{"formula": "gaseous Ta(SH)2", "case": "name: bis(sulfanyl)tantalum", "xc": "ωB97M-V//ωB97X-D3(BJ)", "remark": "a ground state's spin is unsure", "Ta 6s character of the excess-electron orbital in the relaxed anion [%]": 50, "Ta 5d character of the excess-electron orbital in the relaxed anion [%]": 39, "H 1s character of the excess-electron orbital in the relaxed anion [%]": 4, "contribution from outside the free atoms' occupied shells to the extra electron's orbital in the optimised anion [%]": 4, "r.m.s. radius of the attached electron's orbital in the geometry-optimised anion [Å]": 2.1}
{"formula": "gaseous TaBr2", "case": "name: tantalum dibromide", "xc": "ωB97M-V//ωB97X-D3(BJ)", "remark": "a ground state's spin is unsure", "Ta 6s character of the excess-electron orbital in the relaxed anion [%]": 60, "Ta 5d character of the excess-electron orbital in the relaxed anion [%]": 37, "r.m.s. radius of the attached electron's orbital in the geometry-optimised anion [Å]": 2.1}